formula; space group; theory; result
orthorhombic YNbO2(SeO3)2; Cmce; r²SCAN; "field gradient Vzz (Y) 4.00 ×10²¹ V/m²; field gradient's asymmetry (Y) 0.06; field gradient Vzz (Nb) 14.7 ×10²¹ V/m²; field gradient's asymmetry (Nb) 0.33; quadrupole coupling size (Nb) 114 MHz; highest NQR line (Nb) 18.8 MHz"
tetragonal Fr2AuI5; I4mm; r2SCAN+rVV10; "field gradient Vzz (Fr) 5.75 ×10²¹ V/m²; field gradient's asymmetry (Fr) 0.20"
monoclinic K3LiNp2S6; C2/m; r2SCAN+rVV10; "field gradient Vzz (Li) 0.031 ×10²¹ V/m²; field gradient's asymmetry (Li) 0.34; quadrupole coupling size (Li) 0.030 MHz; highest NQR line (Li) 0.015 MHz"
tetragonal Ti3Mn2Pd; P4/mmm; r²SCAN; "field gradient Vzz (Mn) 2.06 ×10²¹ V/m²; field gradient's asymmetry (Mn) 0.00; quadrupole coupling size (Mn) 16.4 MHz; highest NQR line (Mn) 4.93 MHz; field gradient Vzz (Pd) -8.07 ×10²¹ V/m²; field gradient's asymmetry (Pd) 0.00"
triclinic C22H26Cl2N6Pd; P-1; r2SCAN+rVV10; "field gradient Vzz (Cl) 18.3 ×10²¹ V/m²; field gradient's asymmetry (Cl) 0.21; quadrupole coupling size (Cl) 36.1 MHz; highest NQR line (Cl) 18.2 MHz"
tetragonal Sr2IrPd3As4; P-4m2; r²SCAN; "field gradient Vzz (Sr) 0.92 ×10²¹ V/m²; field gradient's asymmetry (Sr) 0.23; quadrupole coupling size (Sr) 6.76 MHz; highest NQR line (Sr) 1.12 MHz"
rhombohedral ScCrN2; R-3m; r²SCAN; "field gradient Vzz (Sc) 0.086 ×10²¹ V/m²; field gradient's asymmetry (Sc) 0.82; quadrupole coupling size (Sc) 0.455 MHz; highest NQR line (Sc) 0.090 MHz; field gradient Vzz (Cr) -0.43 ×10²¹ V/m²; field gradient's asymmetry (Cr) 0.79"
tetragonal Na3Cl; P4/mmm; r2SCAN+rVV10; "field gradient Vzz (Cl) 1.70 ×10²¹ V/m²; field gradient's asymmetry (Cl) 0.00; quadrupole coupling size (Cl) 3.36 MHz; highest NQR line (Cl) 1.68 MHz"